Simulation summary

| compound | symmetry | system | functional | remark | Ω_rel for q = +3 with EF at the valence-band maximum [Å3] | V_rel (q = +3, EF = CBM) [Å3] |
|---|---|---|---|---|---|---|
| InGaZnO4 | P2/m | F on O's site next to N on O's site, with its cations ordered, in its lowest form at each charge | DD-r2SCAN | the pair may not be bound; not checked against measurements | 18.1 | 29.2 |